Calculated properties

- Na₃H₂F in Immm: LDA (VWN) hole effective mass (harmonic mean over directions) 1.539 m_e
- Al₂Pt₃Ca in P6/mmm: PET-OMAD-S (machine-learned potential) volume 17.4 A^3/atom
- HfMnBr₆ in R3̄: HISS conduction-band effective mass 0.87 m_e
- RuHfBaAs₂ in I4̄m2, in the BaTaRuAs₂ lattice: DFT-PBEsol ρ0 × λ (∥ c) 63.55 10⁻¹⁶ Ω m²